compound, method, remark, scatter (one standard deviation) among sites beside voids of the barrier for the easiest single jump of O2 to another position in charge state 0 [eV]
O2 interstitial in amorphous Ga-Zn oxide with a cation ratio of Ga:Zn = 1:2, HSE06 (relaxed in HSE06), a learned potential made the glass; not checked against measurements; it may sooner change its charge at most sites; a lower hop is often missed; one hop doesn't show how mobile it is; the sites that gave a value needn't be typical, 0.65